First-principles data

Formula; Space group; System; lab value; Method; Result
CsCl-type KI; -; -; KI (Fm-3m): band gap = 6.3 eV; HSE06; theoretical direct band gap 4.82 eV
Co2WGa; Fm-3m; elements: metals; -; r2SCAN; minimum anti-site pair energy -0.57 eV
Th2InSb(321) slab; Fm-3m, #225; -; -; r2SCAN+rVV10; surface energy γ 0.9 J/m2
Rb2Ti2O5; C2/m; (110) surface; -; r2SCAN; surface energy γ 0.5 J/m2
Sr3AlSb2P; Cmce, #64; -; -; r2SCAN+rVV10; cell volume per atom 32 Å^3/atom
NaBaPd; Pnma; -; -; r2SCAN; "ρ 4.99 g/cc; decomposition energy (negative if stable) 70 meV atom⁻¹; cohesion energy 2.73 eV atom⁻¹; density of states at the Fermi level 0.30 per eV per atom"
Cr4O5F2; P-1; -; -; r2SCAN+U+rVV10; cell volume per atom 10 Å^3/atom
Ni2Sn4Te; R-3m, #166; -; -; r2SCAN; E_form -0.1 eV atom⁻¹
Sc2Nb2AlC2Br; P63/mmc, #194; -; -; r2SCAN; cell volume per atom 16 Å^3/atom
ThCuAsO; P4/nmm, #129; -; -; r2SCAN; magnetization M 0.0 Bohr magnetons per atom
rock salt YSb; Fm-3m, #225; -; bulk modulus = 58 GPa; r2SCAN+rVV10; bulk elastic modulus 66 GPa
RuOsSi4; Cmce, #64; gap: HSE06, wavelength: 589, thickness: 500; -; r2SCAN with independent particles and HSE06's gap; "variation of the optical absorption onset with polarisation 0.08 eV; α(589 nm) 6.21 per μm; maximum theoretical power conversion efficiency (PCE) of a solar absorber layer 500 nm thick 14.4 %; ion-clamped dielectric constant within the independent-particle approximation (IPA) 15.64"
RbNaLiTlF6; P21, #4; -; -; HSE06; "theoretical direct band gap 5.15 eV; theoretical E_g^SOC 5.10 eV"
NaSr14B5N15; P4/m; -; -; r2SCAN; E_form -1.0 eV atom⁻¹
TiNiSi-type MnNiSi; -; -; -; r2SCAN; E_form -0.5 eV atom⁻¹
Y2Hf3N6; C2/m; -; -; r2SCAN; "ρ 8.83 g/cc; decomposition energy (negative if stable) 101 meV atom⁻¹; cohesion energy 6.92 eV atom⁻¹"
base-centered orthorhombic (BCO) TiNi(010) slab; -; -; -; RPA, on RPBE's structures; ΔE_ads of CO at the RPA level -1.41 eV
CaScHf3N5; R3m; -; -; r2SCAN; E_form -2.0 eV atom⁻¹
AlV2O6(OH); Cmmm, #65; -; -; r2SCAN; "ρ 2.03 g/cc; decomposition energy (negative if stable) 12 meV atom⁻¹; cohesion energy 5.68 eV atom⁻¹"
NbNiB; Cmcm, #63; -; -; r2SCAN; magnetization M 0.0 Bohr magnetons per atom
CuPN2; I-42d; -; -; TASK; theoretical offset of the lowest direct gap above the band gap from the TASK meta-GGA 0.23 eV
Hf2TaC2Sb; P63/mmc; -; -; r2SCAN; "ρ 12.57 g/cc; decomposition energy (negative if stable) 66 meV atom⁻¹; cohesion energy 7.19 eV atom⁻¹; density of states at the Fermi level 0.35 per eV per atom"
Li3La3W2O12; Ia-3d, #230; -; -; HSE06; magnetization M 0.0 Bohr magnetons per atom
InAl2Cl7; C2; -; -; r2SCAN; "elastic shear modulus 3 GPa; Young's modulus (Y) 8 GPa"